Computed values

| Formula | Symmetry | System | Theory | Remark | Result |
|---|---|---|---|---|---|
| TiTaCu intermetallic | P4/nmm, no. 129 | (100)-oriented surface, 9.5 Å thin film | WC | - | density of states within about 0.2 eV of the Fermi energy 1.027 states/eV per atom |
| MgSc2Br6 | C2/m | - | HSE06+D3(BJ) | - | density of states within about 0.2 eV of the Fermi energy 0.474 states/eV per atom |
| La₄YGa₅ intermetallic | P4/mmm, no. 123 | (110)-oriented surface, 10.3 Å thin film | DFT (r2SCAN) | - | density of states within about 0.2 eV of the Fermi energy 0.662 states/eV per atom |
| TaV₂Si₆ (tantalum vanadium silicide) | C222, no. 21 | (001)-oriented surface, 12.8 Å thin film | hybrid DFT (HSE06) | - | density of states within about 0.2 eV of the Fermi energy 0.349 states/eV per atom |
| VSn₄Se₁₀ (vanadium tin selenide) | C2/m, no. 12 | free-standing 2D crystal, 2L | rVV10 | doubtful: the cells may differ in a second way, such as a distortion that only some of them made, so their differences needn't come from the stated change | density of states within about 0.2 eV of the Fermi energy 0.238 states/eV per atom; degree of spin polarisation around E_F 45.58 %; max. atomic spin moment m_s 0.655 Bohr magnetons |
| Mg4Rh3Cu | I4/mmm | - | DFT (r2SCAN) | - | density of states within about 0.2 eV of the Fermi energy 0.324 states/eV per atom |
| Ti₃NSe | Cmcm, no. 63 | (110)-oriented surface, 6.1 Å thin film | DFT (PBEsol) | - | density of states within about 0.2 eV of the Fermi energy 0.686 states/eV per atom |
| BaMg₃ intermetallic | Fm3̄m, no. 225 | (110)-oriented surface, 16.5 Å thin film | TM | - | density of states within about 0.2 eV of the Fermi energy 0.780 states/eV per atom |
| Zr₄AuGaN₂ (zirconium gold gallium nitride) | P6̄m2, no. 187 | (112̄0)-oriented surface, 6.5 Å thin film | DFT (r2SCAN) | - | density of states within about 0.2 eV of the Fermi energy 0.630 states/eV per atom |
| Pd₃Cu₇ intermetallic | C2/m, no. 12 | (100)-oriented surface, 6.4 Å thin film | HISS | doubtful | density of states within about 0.2 eV of the Fermi energy 0.195 states/eV per atom |
| HfCuSiAs | P4/nmm, no. 129 | (100)-oriented surface, 7.2 Å thin film | optB86b-vdW | - | density of states within about 0.2 eV of the Fermi energy 0.448 states/eV per atom |
| HfAuAl intermetallic | P6̄2m, no. 189 | (101̄0)-oriented surface, 17.5 Å thin film | hybrid DFT (HSE06) | - | density of states within about 0.2 eV of the Fermi energy 0.371 states/eV per atom |
| LaPd₂Ga intermetallic | R3̄m, no. 166 | - | DFT (PBEsol) | - | density of states within about 0.2 eV of the Fermi energy 0.512 states/eV per atom; ⟨v_F⟩ 5.333 10⁵ m/s; shear modulus (VRH average) 31.65 GPa; Young's modulus (Voigt–Reuss–Hill average) 85.43 GPa; elastic stiffness coefficient c11 159.6 GPa; elastic stiffness coefficient c12 79.66 GPa |
| HfNi₂Si₂ (hafnium nickel silicide) | P4/nmm, no. 129 | (100)-oriented surface, 3.7 Å thin film | DFT (LDA) | doubtful | density of states within about 0.2 eV of the Fermi energy 0.668 states/eV per atom |
| Au₈Ge (gold germanide) | I4/mmm, no. 139 | (110)-oriented surface, 6.2 Å thin film | EV93 | doubtful | density of states within about 0.2 eV of the Fermi energy 0.401 states/eV per atom |
| MgFe₄Rh₅ intermetallic | P4/mmm, no. 123 | (110)-oriented surface, 8.4 Å thin film | DFT (PBEsol) | - | density of states within about 0.2 eV of the Fermi energy 0.782 states/eV per atom; degree of spin polarisation around E_F -27.76 %; max. atomic spin moment m_s 3.227 Bohr magnetons |